When the reaction MoF5(SH)(g) + e⁻ → MoF5⁻(g) + SH⁺(g) + e⁻ is calculated with PBE0-D3(BJ)//ωB97X-D3(BJ) (remark: not checked against measurements), the thermochemical threshold E_th(0 K) is 8.45 eV.
When the gas-phase dissociative electron attachment e⁻ + NbO2Br → NbO2⁻ + Br is calculated with r²SCAN-D4//ωB97X-D3(BJ) (remark: not checked against measurements), the thermochemical threshold E_th(0 K) is 2.45 eV.
When the reaction N2H4(g) + e⁻ → NH2⁺(g) + NH2(g) + 2e⁻ (parent molecule: hydrazine) is calculated with r²SCAN-D4//ωB97X-D3(BJ), the thermochemical threshold E_th(0 K) is 13.52 eV.
When the gas-phase dissociative electron attachment e⁻ + AlH2(NEtMe) → AlH2⁻ + NEtMe is calculated with ωB97M-V//ωB97X-D3(BJ) (remark: not checked against measurements), the thermochemical threshold E_th(0 K) is 2.96 eV.
We ran PBE0-D3(BJ)//ωB97X-D3(BJ) on the gas-phase dissociative ionization e⁻ + SiMe3(NC4H8) → SiMe3⁺ + NC4H8 + 2 e⁻ (ligand: pyrrolidino) (remark: not checked against measurements) and found that its thermochemical threshold E_th(0 K) is 10.05 eV.
When the process H2CS(g) + e⁻ → HCS(g) + H⁺(g) + 2e⁻ is calculated with B2GP-PLYP-D3(BJ)//ωB97X-D3(BJ) (remark: not checked against measurements), the thermochemical threshold E_th(0 K) is 17.38 eV.
We ran ωB97M-V//ωB97X-D3(BJ) on O atom elimination from ReO3 upon gas-phase electron capture to leave the ReO2⁻ anion (remark: not checked against measurements) and found that its thermochemical threshold E_th(0 K) is 3.76 eV.
When the gas-phase dissociative electron attachment e⁻ + GeMe(OMe)2 → GeMe(OMe) + OCH3⁻ is calculated with r²SCAN-D4//ωB97X-D3(BJ) (remark: not checked against measurements), the thermochemical threshold E_th(0 K) is 0.75 eV.